Calculated properties

* IrZrSi [No. 62], (100)-oriented surface, 9.8 Å thin film: vdW-DF2 (remark: doubtful: it includes the strain energy of another functional's geometry) γ_surf 2.28 J/m²
* VPt3 [P63/mmc], (0001) surface, 8.9 Å film: TM (remark: doubtful: it includes the strain energy of another functional's geometry) γ_surf 2.17 J/m²
* 1T-silicon ditelluride, Ir_Si, 1 in every 9 substituted: rev-vdW-DF2 D(E) averaged from about 0.4 eV below to about 0.4 eV above E_F 0.466 states/eV per atom
* V4Rh [C2/m], (010) surface, 6.2 Å film: r²SCAN+SOC work function Φ 4.65 eV
* ordered MgGa0.5In1.5O4 [No. 160]: HSE06 V/N 12.0 Å3/atom
* AlFe3V2 [No. 123]: PBEsol transverse sound velocity v_t of the polycrystalline aggregate 3.957 km/s, elastic Debye temperature θ_D 584.7 K
* ordered BeS0.5Se0.5 [No. 122], As_S, 1 in every 8 substituted: DD-RSH-CAM (remark: doubtful: differences from other cells or methods may come from unequal k-meshes, smearings or other settings) calculated widest band gap in the vicinity of the Fermi level 2.080 eV, net spin magnetic moment per cell 1 μB, max. atomic spin moment m_s 0.317 μB
* Mn3Ga4 [R-3m], neutral Ga-on-Mn antisite (11-fold site), 28-atom cell: PBEsol D(E) averaged from about 0.4 eV below to about 0.4 eV above E_F 0.598 states/eV per atom, spin polarization ratio near the Fermi energy -43.93 %, net spin magnetic moment per cell 24.29 μB, max. atomic spin moment m_s 2.405 μB
* CuCd2P2O8 [No. 2], (001)-oriented surface, 13.0 Å thin film: r2SCAN net magnetic moment μ 0.08 μB per atom
* SnCa2S4 [No. 55], (100)-oriented surface, 14.1 Å thin film: r2SCAN γ_surf 0.90 J/m²
* RuSc2Mg3 [No. 123], Ca_Mg (next to 12 Mg), 1 in every 27 substituted: SOGGA D(E) averaged from about 0.4 eV below to about 0.4 eV above E_F 0.469 states/eV per atom
* LaAg4Sn [F-43m], Pb substituting for Sn, 12.5% Pb: r2SCAN lattice parameter a 8.033 Å, average nearest-neighbor distance at the 16-coordinate dopant site 3.379 Å, per-atom volume change ΔV/V_0 0.282 %
* Sn3TaSSe7 [No. 156], Br_S, 1 in every 4 substituted: LDA D(E) averaged from about 0.4 eV below to about 0.4 eV above E_F 0.276 states/eV per atom
* GaGe2Sb [I-42d]: PBEsol D(E) averaged from about 0.4 eV below to about 0.4 eV above E_F 0.073 states/eV per atom, isotropic shear modulus μ (Hill approximation) 34.15 GPa, VRH-averaged elastic modulus E 85.10 GPa, elastic stiffness coefficient c11 87.90 GPa, elastic stiffness coefficient c12 40.50 GPa, elastic stiffness coefficient c13 39.01 GPa
* VCu3S4 [No. 121], Ti_V, 1 in every 4 substituted: r2SCAN lattice parameter a 5.244 Å, unit cell dimension c 10.39 Å, average nearest-neighbor distance at the 4-coordinate dopant site 2.283 Å, per-atom volume change ΔV/V_0 0.828 %
* RuTi5 [No. 194], (10-10)-oriented surface, 9.4 Å thin film: HSE06 calculated electronic band gap 0.00 eV
* triiron aluminide (Fe3Al) [No. 139], (100)-oriented surface, 10.0 Å thin film: HISS (remark: doubtful: the run may have ended in a false, metastable or unconverged electronic or spin state) work function Φ 4.60 eV
* Nb2TiGe2 [No. 127], neutral V_Ti, 30-atom host supercell, chemical potentials taken from the elemental phases: PBEsol ΔE_f 3.11 eV
* InGeTe3 [No. 11]: PBEsol lowest zone-centre optic mode frequency (negative when imaginary) 21.52 1/cm
* V6SnGe [Pm-3], Si substituting for Ge, 1 in 4: HSE06 D(E) averaged from about 0.4 eV below to about 0.4 eV above E_F 0.872 states/eV per atom
* Hg2CdSTe2 [No. 44], (100)-oriented surface, 11.2 Å thin film: SCAN+rVV10 valence band maximum below the vacuum level 5.22 eV
* ordered Sr0.5Ca0.5ZnSn [No. 156], (11-20)-oriented surface, 7.0 Å thin film: vdW-DF2 (remark: doubtful: it includes the strain energy of another functional's geometry) γ_surf 0.66 J/m²
* Ag3PSe4 [No. 121]: r2SCAN m_e* 0.11 m0
* TaMo3CN3 [P3m1], neutral C-on-N antisite (site 2 of 3), 32-atom cell: r2SCAN D(E) averaged from about 0.4 eV below to about 0.4 eV above E_F 0.300 states/eV per atom